DFT results

HISS predicts that an N vacancy with 2 F atoms added near the interface between Al₂SiO₅ and GaN(0001) (depth 1.5 Å in the GaN, Ga-polar (0001) face against Al₂SiO₅, interface 1) (remark: one site in one model; the defect moves or rebonds away from this site; includes a wider rearrangement of the stack; not checked against measurements) has a passivation reaction energy (negative if exothermic) exchanging atoms with F2 molecules (Fermi level at mid-gap of GaN) of -6.22 eV and a passivation reaction energy (negative if exothermic) from 2 HF, releasing H2 (Fermi level at mid-gap of GaN) of -0.14 eV.
r2SCAN predicts that the oxygen vacancy with 2 added fluorine atoms near the interface of Al₂O₃ on As-terminated GaAs(001) (depth 1.8 Å into a-Al₂O₃ above interface 1, the upper GaAs(001) face with As termination) (remark: one site in one model; not checked against measurements) has a passivation reaction energy (negative if exothermic) exchanging atoms with F2 molecules (Fermi level at mid-gap of GaAs) of -10.21 eV and a passivation reaction energy (negative if exothermic) from 2 HF, releasing H2 (Fermi level at mid-gap of GaAs) of -4.58 eV.
r2SCAN predicts that a Si dangling bond (backed by two Si and one O) with added F near the interface of Al-doped HfO2/SiO2 on Si(001) (0.5 Å inside the Si from interface 4, where its bottom (001) surface meets SiO₂) (remark: one site in one model; the site was built around H, so may be tight; a lower structure may be missing; not checked against measurements) has a passivation reaction energy (negative if exothermic) exchanging atoms with F2 molecules (Fermi level at mid-gap of Si) of -5.50 eV and a passivation reaction energy (negative if exothermic) from HF, releasing 1/2 H2 (Fermi level at mid-gap of Si) of -2.68 eV.
HISS predicts that a Si dangling bond (backed by two Si and one Ge, a model of the Pb1 centre) with added F near the interface of SiO₂ on pseudomorphic Si₀.₅Ge₀.₅(001) with the in-plane lattice constant of Si (z = 1.0 Å into Si₀.₅Ge₀.₅, with z = 0 at interface 1) (remark: one site in one model; the site was built around H, so may be tight; a lower structure may be missing; not checked against measurements) has a passivation reaction energy (negative if exothermic) exchanging atoms with F2 molecules (Fermi level at mid-gap of Si0.5Ge0.5) of -4.81 eV and a passivation reaction energy (negative if exothermic) from HF, releasing 1/2 H2 (Fermi level at mid-gap of Si0.5Ge0.5) of -1.77 eV.